First-principles data

compound  case  method  result
transition state of the gas-phase ligand exchange WH2Cp2 + BCl3 → WHCp2Cl + BHCl2  singlet pathway  ωB97X-D3(BJ)  absolute value of the imaginary frequency 276 cm⁻¹; Σq_Hirshfeld (atoms of reactant 1) 0.51 e
transition state of the gas-phase silylation Ni(EtCp)2 + SiH4 → Ni(EtCp)(SiH3) + EtCpH  triplet path; EtCpH: 1-ethylcyclopentadiene  ωB97X-D3(BJ)  absolute value of the imaginary frequency 1355 cm⁻¹; Ni···H separation in the additional bonding contact between the reactants 1.80 angstrom; Mayer bond index of the additional Ni–H bond joining the two reactants 0.22; Σq_Hirshfeld (atoms of reactant 1) 0.11 e; net spin population on the first reactant fragment 1.90
transition state of the gas-phase protolysis Ru(CH3)Cp(CO)2 + CH3OH → Ru(CH3O)Cp(CO)2 + CH4  step 1 of the 2-step path with 2S+1 = 1  ωB97X-D3(BJ)  absolute value of the imaginary frequency 1288 cm⁻¹; C···O separation in the additional bonding contact between the reactants 1.59 angstrom; Mayer bond index of the additional C–O bond joining the two reactants 0.54; Σq_Hirshfeld (atoms of reactant 1) -0.13 e
transition state for conversion of TaCl<sub>5</sub> and PH<sub>3</sub> into Ta(PH<sub>2</sub>)Cl<sub>4</sub> and HCl by homogeneous vapor-phase protonolysis  singlet pathway  ωB97X-D3(BJ)  absolute value of the imaginary frequency 564 cm⁻¹; Σq_Hirshfeld (atoms of reactant 1) -0.05 e
transition state of the gas-phase addition Nb((CH3)3CN)(N(CH3)2)3 + BCl3 → Nb(BCl2NC(CH3)3)(N(CH3)2)3Cl  step 2 of the 2-step path with 2S+1 = 1  ωB97X-D3(BJ)  absolute value of the imaginary frequency 130 cm⁻¹; Nb···Cl separation in the additional bonding contact between the reactants 2.81 angstrom; Mayer bond index of the additional Nb–Cl bond joining the two reactants 0.44; Σq_Hirshfeld (atoms of reactant 1) 0.26 e
transition state for conversion of SiBr<sub>4</sub> and CH<sub>3</sub>CH(CH<sub>3</sub>)OH into SiBr<sub>3</sub>OCH(CH<sub>3</sub>)<sub>2</sub> and HBr by homogeneous vapor-phase protonolysis  singlet pathway  ωB97X-D3(BJ)  absolute value of the imaginary frequency 145 cm⁻¹; Σq_Hirshfeld (atoms of reactant 1) -0.27 e
transition state for the insertion reaction RhCl3 + SiHCl → Rh(SiHCl2)Cl2 in the gas phase  step 2 of 2 on the singlet surface  ωB97X-D3(BJ)  absolute value of the imaginary frequency 45 cm⁻¹; Σq_Hirshfeld (atoms of reactant 1) -0.14 e
SiHF<sub>3</sub> + BH<sub>3</sub> → SiH<sub>2</sub>F<sub>2</sub> + BH<sub>2</sub>F TS (ligand exchange, gas phase)  singlet pathway  ωB97X-D3(BJ)  absolute value of the imaginary frequency 155 cm⁻¹; Si···B separation in the additional bonding contact between the reactants 2.33 angstrom; Mayer bond index of the additional Si–B bond joining the two reactants 0.21; Σq_Hirshfeld (atoms of reactant 1) 0.06 e